DFT results

compound	space group	system	method	remark	result
ordered Hf0.5Zr0.5O2	#2	substitutional cobalt impurity at the zirconium site, an ordered alloy	DD-RSH-CAM	-	nearest-neighbour Co–O distance, charge state +1 1.87 angstrom; Δr(Co) from the lattice site, q = +1 0.36 angstrom; nearest-neighbour Co–O distance, charge state 0 1.93 angstrom; Δr(Co) from the lattice site, q = 0 0.12 angstrom; nearest-neighbour Co–O distance, charge state -1 1.87 angstrom; Δr(Co) from the lattice site, q = -1 0.22 angstrom
ScF3(100) at its fivefold site	-	top Sc atom (originally bonded to 5 F) carrying 3 tfac (the surface has 3 F fewer; tfac = trifluoroacetylacetonate), 1.62 nm² cell	r²SCAN+rVV10	a state may be metastable; crowded by its periodic images; includes a rearrangement of the surface	Bader charge of the Sc atom 2.30 e; Σq_Bader over the ligands -2.17 e; outward atomic displacement of Sc 1.20 angstrom; d_min(Sc–surface) 2.07 angstrom; CN of Sc to the surface (remaining bonds, excluding ligands) 4
pristine (0001) facet of Ru	-	ordered monolayer of the carboxylic acid C7H5F9O2 (R-COOH → RCOO* + ½ H2, R = 1H,1H,2H,2H-perfluorohexyl), 2.65 molecules per nm², 1 per cell	BEEF-vdW on rev-vdW-DF2 geometries	this kind of calculation missed its lab check; such changes were mostly too negative	WF shift vs. uncoated substrate -0.65 eV
zinc-blende indium monophosphide	#216	substitutional nickel impurity at the indium site, in its lowest form at each charge	HSE	-	lowest of the three principal elastic dipole components, charge -1, Fermi level pinned to the VBM (positive = lattice dilation) -7.9 eV; intermediate principal value of the force dipole tensor (elastic dipole, positive for dilation of the crystal) in the -1 charge state, EF at the valence band top -7.9 eV; largest principal value of the elastic dipole tensor in charge state -1 with the Fermi level at the VBM (positive for lattice expansion) -4.3 eV
non-crystalline Ga-Zn oxide of metal composition Ga:Zn = 2:1	-	Zn atom (bonded to 5 O; 2.66 Å from the defect) at interstitial H (charge -1; as a hydroxyl; nearest metals Ga at 2.4 Å, Zn at 2.7 Å, Ga at 2.7 Å, Ga at 3.0 Å and Zn at 3.1 Å)	HSE06 on r²SCAN geometries	such values missed their lab check; a learned potential made the glass; metals trap two of the electrons	⁶⁷Zn quadrupole coupling C_Q (eQV_zz/h) -24.2 MHz
splitting of surface-bound MoBr4 into adsorbed MoBr3 and one bromine adatom on the silicon-terminated (112) face of tetragonal MoSi2 precovered with 7.3 hydrogen atoms per square nanometer	-	1.24 nm² cell	r²SCAN+rVV10//rev-vdW-DF2	the same calculation in rev-vdW-DF2 missed its lab check on clean surfaces' barriers; the surface itself rearranges; the layer rearranges into a higher form than its reference, and a lower one may exist	Ea from the adsorbed reactant 0.06 eV; transition-state energy relative to the gas-phase reactant -1.79 eV; ΔETS relative to the clean surface (gas-phase reference for both) 1.18 eV
diamond cubic Si	Fd-3m	Au on Si's site next to Ga on Si's site, charge -1, spin 1/2, about Cs symmetry, nucleus: Si with 3 Si at 2.32 to 2.36 Å and 1 Au at 2.36 Å, 4.1 Å from the atom with the most spin	HSE	rough, as it's sensitive to the k-mesh; the isotropic part lacks core polarization	weakest principal silicon-29 hyperfine coupling 25.3 MHz; median-magnitude eigenvalue of A(²⁹Si) 26.1 MHz; silicon-29 hyperfine interaction along the principal axis of strongest coupling 30.3 MHz
O_i near the SiO2/4H-SiC(11-20) interface	-	7.4 Å into the 4H-SiC from interface 2, bonded to 1 C + 2 Si at charge +2, bonded to 4 Si at charge -2	TASK	one site in one model; shallow levels aren't counted; its depth differs with its charge	lowest-formation-energy charge state with the Fermi level at the valence band edge of 4H-SiC 0.00 e; stable defect charge in the n-type limit (EF = E_CBM) of 4H-SiC -2 e